DFT results

PBEsol gives a (11-20)-oriented surface of rhombohedral MgCdSTe (R3m) (d_slab = 8.6 Å) an ionisation energy of 5.8 eV.
PBE+D3(BJ) predicts that a freestanding sheet of rhombohedral BiSbI6 (R3) (layer number N = 1) has an ionisation energy of 6.2 eV.